DFT-LDA run on Ba2ZnO2ClBr in I4mm finished: hole eff. mass (directional harmonic avg.) = 0.756 mₑ
DFT (PBEsol) run on RbLiCdS2 in I-4m2 finished: hole eff. mass (directional harmonic avg.) = 0.678 mₑ, G_Hill = 14.30 GPa, polycrystalline Young's modulus (Hill) = 36.49 GPa, elastic stiffness c11 = 65.57 GPa, elastic stiffness c12 = 10.01 GPa
DFT (PBEsol) run on Al4GaNAs4 in I-4 finished: hole eff. mass (directional harmonic avg.) = 0.692 mₑ, G_Hill = 46.93 GPa, polycrystalline Young's modulus (Hill) = 119.5 GPa, elastic stiffness c11 = 139.8 GPa, elastic stiffness c12 = 55.23 GPa
r2SCAN meta-GGA run on lithium indium niobium oxide LiIn2NbO6 in R3 finished: hole eff. mass (directional harmonic avg.) = 2.173 mₑ
LAK run on magnesium beryllium zinc telluride MgBeZn4Te6 in P3m1 finished: hole eff. mass (directional harmonic avg.) = 0.325 mₑ
DFT (PBEsol) run on lanthanum molybdenum nitride LaMoN3 in Pmc2_1 (remark: doubtful: it relaxed to a cell whose proportions differ from the given one's by over 8%) finished: hole eff. mass (directional harmonic avg.) = 0.857 mₑ
DFT (PBEsol) run on B4P2AsSb in P-4m2 finished: hole eff. mass (directional harmonic avg.) = 0.249 mₑ, G_Hill = 125.3 GPa, polycrystalline Young's modulus (Hill) = 291.0 GPa, elastic stiffness c11 = 328.8 GPa, elastic stiffness c12 = 25.03 GPa
HLE17 run on rubidium copper iodide Rb3CuI2 in Immm finished: hole eff. mass (directional harmonic avg.) = 2.424 mₑ
DFT (PBEsol) run on BeZn2SeTe2 in P3m1 finished: hole eff. mass (directional harmonic avg.) = 0.238 mₑ, G_Hill = 29.50 GPa, polycrystalline Young's modulus (Hill) = 75.74 GPa, elastic stiffness c11 = 101.8 GPa, elastic stiffness c12 = 37.00 GPa
HSE06 hybrid DFT run on SnPb3Se2Te2 in Fmm2 finished: hole eff. mass (directional harmonic avg.) = 0.142 mₑ, ΔE_mix vs. Pmm2 Pb2SeTe and Pmm2 Sn2SeTe = -0.464 meV per atom
rVV10 run on yttrium gallium telluride YGaTe3 in Cmc2_1 (remark: doubtful: the gap is so narrow that the bands may be inverted) finished: hole eff. mass (directional harmonic avg.) = 0.317 mₑ
MS0 run on PbGa2Te4 in Cccm finished: hole eff. mass (directional harmonic avg.) = 0.443 mₑ
SCAN+rVV10 run on ZrSiC2 in P3m1 (remark: doubtful) finished: hole eff. mass (directional harmonic avg.) = 0.416 mₑ
r2SCAN meta-GGA run on In4SnO8 in C2/m (remark: doubtful) finished: hole eff. mass (directional harmonic avg.) = 3.711 mₑ
LMBJ run on calcium zinc gallium nitride CaZn2Ga2N4 in Cm (remark: doubtful) finished: hole eff. mass (directional harmonic avg.) = 0.774 mₑ
vdW-DF-C09 run on HgIn4P4Se in R3m (remark: doubtful: the gap is so narrow that the bands may be inverted) finished: hole eff. mass (directional harmonic avg.) = 0.078 mₑ
DFT-LDA run on magnesium gallium oxide MgGa2O4 in Cmcm (remark: doubtful) finished: hole eff. mass (directional harmonic avg.) = 1.540 mₑ
r2SCAN+D3(BJ) run on InScGaY2N5 in Cm (remark: doubtful) finished: hole eff. mass (directional harmonic avg.) = 3.601 mₑ
TASK run on Ga2Si4O11 in P-1 (remark: doubtful) finished: hole eff. mass (directional harmonic avg.) = 6.865 mₑ
vdW-DF run on sodium vanadium oxide Na3VO4 in P-43m (remark: doubtful) finished: hole eff. mass (directional harmonic avg.) = 6.438 mₑ
r2SCAN meta-GGA run on Mg3STe2 in Imm2 finished: hole eff. mass (directional harmonic avg.) = 0.708 mₑ
DFT (PBEsol) run on MgGeS3 in R-3 finished: hole eff. mass (directional harmonic avg.) = 0.659 mₑ, G_Hill = 33.71 GPa, polycrystalline Young's modulus (Hill) = 88.20 GPa, elastic stiffness c11 = 135.7 GPa, elastic stiffness c12 = 63.71 GPa
r2SCAN meta-GGA run on La2Au2S5O in P1 finished: hole eff. mass (directional harmonic avg.) = 1.569 mₑ, highest Γ-point phonon frequency of the simulation cell = 411.3 cm⁻¹, ΔE_mix vs. P21/m LaAuO3 and P21/m LaAuS3 = 37.28 meV per atom
r2SCAN+D3(BJ) run on Si2Se3S in P2_1 finished: hole eff. mass (directional harmonic avg.) = 1.292 mₑ, highest Γ-point phonon frequency of the simulation cell = 525.9 cm⁻¹, ΔE_mix vs. P21/c SiS2 and P21/c SiSe2 = 3.006 meV per atom